{"formula": "bare CoSi2(111), ending in a Si-Co-Si trilayer", "case": "C atom (in CHO; bonded to H and O, and to Co of the surface) of reacted HCOOH (split into OH (on Si) and CHO (on Co and Si)), coverage 0.91 per nm²", "xc": "RPBE ΔSCF on r²SCAN+rVV10 geometries", "remark": "not checked against measurements; other products may be lower", "core-level C 1s binding-energy shift (relative to C bonded to H and 2 O in gaseous HCOOH, after adding the adsorbate-free surface's work function) [eV]": -5.56}
{"formula": "180° (010) wall between ferroelectric domains of Pca21 orthorhombic HfO2", "case": "with the tetragonal pattern reversed and the polar layers in register, which is locally Pbca, strained across the polar axis by +1.5% along a and 0% along b", "xc": "HSE06 on r²SCAN+rVV10 geometries", "remark": "not checked against measurements", "calculated band gap (of a single domain, on the supercell's k-mesh) [eV]": 6.11, "calculated band gap (with the walls, on the supercell's k-mesh) [eV]": 6.01, "valence band edge relative to a single domain's [eV]": -0.01, "conduction band edge relative to a single domain's [eV]": -0.11}
{"formula": "Σ9 (114)[1-10] symmetric tilt grain boundary in rock-salt TiN", "xc": "r2SCAN", "remark": "not checked against measurements", "grain boundary energy [J/m²]": 2.567, "excess volume per area [Å]": 1.12}
{"formula": "low-density amorphous SiO2 network", "case": "one CH4 molecule", "xc": "transition-state theory on rev-vdW-DF2 on r²SCAN+rVV10 geometries", "remark": "not checked against measurements; the glass is a bond-switching model; uncertain by an order of magnitude or more; a real film may be far more permeable", "log10 of the permeability in mol/(m s Pa) (dilute gas, 25 °C, median over 5 cells)": -18.8, "log10 of the permeability in mol/(m s Pa) (dilute gas, 200 °C, median over 5 cells)": -17.1, "log10 of the permeability in mol/(m s Pa) (dilute gas, 400 °C, median over 5 cells)": -16.2, "log10 of the permeability in mol/(m s Pa) (dilute gas, 900 °C, median over 5 cells)": -15.0}
{"formula": "the aqueous oxidation of the Ga-As bond of Ga(OH)2(H2O)-AsH2 (a cluster model of GaAs) by Br2", "case": "3 further explicit waters, etchant at 1 mol/L, multistep oxidation", "xc": "ωB97M-V/C-PCM//B3LYP-D4", "remark": "this method missed its lab check; no saddle was found, so a constrained structure stands in for it; in ωB97M-V/SMD it lies below a neighboring minimum, so is no barrier from that side; includes the metal's uptake of water; the metal may hold too few waters", "Gibbs energy of the second transition state relative to the separated reactants (As-Br forms, 25 °C) [kJ/mol]": -127.4}
{"formula": "Mo (110), bare", "case": "reaction Ta(NtBu)(NMe2)3 → Ta(NMe2)3* + NtBu* (Ta(NtBu)(NMe2)3 = (tert-butylimido)tris(dimethylamido)tantalum), cell footprint 1.12 nm²", "xc": "rev-vdW-DF2//r²SCAN+rVV10", "remark": "r2SCAN+rVV10 missed its lab check on barriers; crowded by its periodic images", "activation barrier (from the adsorbed state) [eV]": 0.75, "transition-state energy (relative to the separated reactants) [eV]": -2.88}
{"formula": "Fd-3m Ge_(1−x)Al_x with x = 0.781% (3.4×10²⁰ substitutional Al atoms per cm³)", "case": "neutral dopants in a periodic supercell, undoped r2SCAN lattice parameters, without SOC, CBM taken at L", "xc": "r2SCAN", "remark": "the same calculation in HSE06 missed its lab check", "rise of the absorption edge [eV]": 0.405, "optical effective mass of the holes [m_e]": 0.270, "unscreened plasma energy [eV]": 1.32}
{"formula": "amorphous Si3N4 with 4.3 NH2 and 4.3 NH per nm²", "case": "tetrakis(tert-butoxo)hafnium adsorbed on a full inhibitor layer of butanal (bound by butanal → C4H8O*; 0.9 per nm²), 1.16 nm² cell", "xc": "optB88-vdW//r²SCAN+rVV10", "remark": "not checked against measurements; crowded by its periodic images; one patch of a glass that a learned potential made; the slab has a lower form", "molecular adsorption energy (negative if bound) [eV]": -1.86}
{"formula": "a-In–Ga–Zn–O with cation ratio In:Ga:Zn = 1:1:4", "case": "Zn atom (bonded to 4 O; 2.97 Å from the defect) at interstitial H (charge -1; as H on metal; nearest metals Ga at 1.6 Å, Zn at 2.6 Å, Zn at 2.9 Å, Zn at 3.0 Å and Zn at 3.0 Å)", "xc": "r2SCAN", "remark": "such values missed their lab check; a learned potential made the glass; usually not the lowest form at this charge", "quadrupole coupling C_Q of ⁶⁷Zn [MHz]": -22.7, "field-gradient asymmetry η": 0.45}
{"formula": "wurtzite BeO", "sg": "P63mc", "case": "Zn on Be's site, neutral, 1e20 defects/cm³", "xc": "r²SCAN + T-matrix and Boltzmann transport", "remark": "this method missed its lab check", "mean phonon-defect scattering rate from the force-constant change alone (3 THz) [ns⁻¹]": 0.35, "mean phonon-defect scattering rate from the force-constant change alone (4 THz) [ns⁻¹]": 1.3, "mean phonon-defect scattering rate from the force-constant change alone (6 THz) [ns⁻¹]": 11, "mean phonon-defect scattering rate from the force-constant change alone (8 THz) [ns⁻¹]": 81, "mean phonon-defect scattering rate from the force-constant change alone (12 THz) [ns⁻¹]": 70, "mean phonon-defect scattering rate from the force-constant change alone (16 THz) [ns⁻¹]": 45}
{"formula": "amorphous Al2O3 with a surface OH density of 7.2 nm⁻²", "case": "In atom (bonded to 3 Cl, and to 3 O of the surface) of intact adsorbed InCl3, surface concentration Γ = 0.90 nm⁻²", "xc": "r²SCAN ΔSCF on r²SCAN+rVV10 geometries", "remark": "not checked against measurements; one small patch, and a learned potential made the glass; the surface is metastable, as it has a lower form; a bond of the surface opens", "core-level In 3d5/2 binding-energy shift (relative to In bonded to 3 Cl in gaseous InCl3) [eV]": -2.84, "initial-state part of the In 3d5/2 shift (relative to In bonded to 3 Cl in gaseous InCl3) [eV]": -1.84, "final-state (screening) part of the In 3d5/2 shift (relative to In bonded to 3 Cl in gaseous InCl3) [eV]": -1.00}
{"formula": "2H-AlN", "case": "Al on the N site (Al(N)), net charge 0, S = 1 spin state, roughly trigonal (C_3v)", "xc": "PBEsol on HSE06 geometries", "net spin on all the Al atoms [electrons]": 1.44, "net spin on all the N atoms [electrons]": 0.56}
{"formula": "glassy InGaZnO4", "case": "O atom (bonded to 3 In and 1 Ga; 3.48 Å from the defect) at an O vacancy (charge 0; the missing O was bonded to 1 In, 1 Ga and 1 Zn; nearest metals Zn at 1.7 Å, Ga at 1.7 Å, In at 2.5 Å, Ga at 2.6 Å and In at 2.9 Å)", "xc": "r2SCAN", "remark": "not checked against measurements; a learned potential made the glass; includes a lasting rearrangement of the glass; with the core hole its sign may differ", "initial-state O 1s binding-energy shift (relative to its element's mean in the defect-free film) [eV]": 0.23, "initial-state O 1s binding-energy shift (relative to the same atom without the defect) [eV]": 0.04}
{"formula": "antipolar Pbca phase of ZrO2 with Al substituted on 6.25% of the cation sites and 1.56% of the O sites vacant for charge compensation", "case": "0% biaxial strain relative to the polar phase's (111) plane, lowest-energy orientation for this phase, one Zr30Al2O63 SQS cell", "xc": "r2SCAN", "remark": "not checked against measurements", "calculated band gap (counting any defect levels) [eV]": 4.13}
{"formula": "N2H4 adsorbed on Si(100)-(2×1), with one OH and one H on each dimer, and every OH on the same side of the row", "case": "coverage 0.85 per nm², intact", "xc": "HSE06-D3//r²SCAN+rVV10", "remark": "not checked against measurements", "adsorption energy (negative if bound) [eV]": -0.82}
{"formula": "Ni at the Σ9 (221)[1-10] symmetric tilt grain boundary in fcc Cu", "case": "substituting for Cu, 1.3 solute atoms per nm²", "xc": "r2SCAN", "remark": "the solute's site lies off the boundary plane", "shortest Ni-Cu distance [Å]": 2.44, "Bader charge of the Ni solute [e]": -0.08, "expansion normal to the boundary, relative to the clean one [Å]": 0.00}
{"formula": "overlayer of Al2O3 on (001)-oriented GaAs terminated by gallium atoms", "case": "O atom (bonded to 4 Al at 1.88 to 2.19 Å; 3.4 Å into the amorphous Al2O3 from the interface) in a stack", "xc": "PBEsol ΔSCF on HSE06 geometries", "remark": "atoms' shifts narrowly missed their lab check; one small model of the interface", "core-level O 1s binding-energy shift (relative to the mean line inside the amorphous Al2O3) [eV]": 0.02, "initial-state part of the O 1s shift (relative to the mean line inside the amorphous Al2O3) [eV]": 0.30, "final-state (screening) part of the O 1s shift (relative to the mean line inside the amorphous Al2O3) [eV]": -0.28}
{"formula": "c-In2O3", "case": "In vacancy (V(In)), charge 0, spin 1/2, on the In site with 6 O at a mean 2.19 Å, about C2 symmetry, nucleus: In with 6 O at 2.13 to 2.47 Å, 2.47 Å from the atom with the most spin, mean of 2 alike", "xc": "HSE06", "remark": "the isotropic part lacks core polarization", "isotropic ¹¹⁵In hyperfine coupling a [MHz]": -31.4, "axial ¹¹⁵In hyperfine coupling b (A∥ = a + 2b) [MHz]": 0.61}
{"formula": "the gas-phase dissociative ionization e⁻ + OsF → Os⁺ + F + 2 e⁻", "xc": "CCSD(T)//ωB97X-D3(BJ)", "remark": "not checked against measurements; includes a large, rough spin-orbit shift", "thermochemical threshold energy at 0 K [eV]": 12.58}
{"formula": "bare monoclinic-phase ZrO2 (-111) substrate", "case": "Cl atom (in Cl3Si; bonded to Si) of reacted SiCl4 (split into Cl3Si (on O and Zr) and Cl (on Zr)), surface concentration Γ = 0.75 nm⁻²", "xc": "HSE06 ΔSCF on r²SCAN+rVV10 geometries", "remark": "its lab check passed, but had no case like this; other products may be lower", "core-level Cl 2p3/2 binding energy (from the vacuum level of the adsorbate-free surface, calibrated to one measured line) [eV]": 205.70}
{"formula": "coherent periodic TiO2/SiO2 multilayer in the anatase structure with (001)-oriented layers", "case": "layers alternately 1 and 1 cation planes thick, unstressed cell, SG I-4m2", "xc": "r²SCAN+rVV10", "remark": "not checked against measurements", "share of O in the valence band edge": 0.87, "share of Ti in the valence band edge": 0.12, "share of Ti in the conduction band edge": 0.98}
{"formula": "gas-phase reaction WF5Br → WF5 + Br", "xc": "PBE0-D3(BJ)", "bond dissociation enthalpy at 298 K [kJ/mol]": 252.2, "reaction entropy at 298 K and 1 bar [J/(mol K)]": 159}
{"formula": "a-In–Ga–Zn–O with cation ratio In:Ga:Zn = 2:1:1", "case": "O atom (bonded to 4 In; 3.02 Å from the defect) at an O vacancy holding one H (charge +1; as H on metal; the missing O was bonded to 1 In, 1 Ga and 1 Zn; nearest metals Zn at 1.7 Å, In at 2.1 Å, Ga at 2.5 Å, Ga at 3.0 Å and Zn at 3.6 Å)", "xc": "r2SCAN", "remark": "such values missed their lab check; a learned potential made the glass; includes a lasting rearrangement of the glass", "quadrupole coupling C_Q of ¹⁷O [MHz]": -1.55, "field-gradient asymmetry η": 0.84}
{"formula": "4H-SiC", "case": "F-O pair (F(C)–O(i)), minimum-energy configuration at every charge state", "xc": "HSE06", "remark": "not checked against measurements", "relaxation volume (charge +1, Fermi level at the valence band top) [Å³]": 9.5, "relaxation volume (charge +1, Fermi level at the conduction band bottom) [Å³]": 9.9, "slope of the formation energy with tensile biaxial strain in the (001) plane (charge +1, Fermi level at the valence band top) [meV/%]": -267, "slope of the formation energy with tensile strain under uniaxial stress along [100] (charge +1, Fermi level at the valence band top, minimum over orientations) [meV/%]": -155, "slope of the formation energy with tensile strain under uniaxial stress along [100] (charge +1, Fermi level at the valence band top, maximum over orientations) [meV/%]": -8}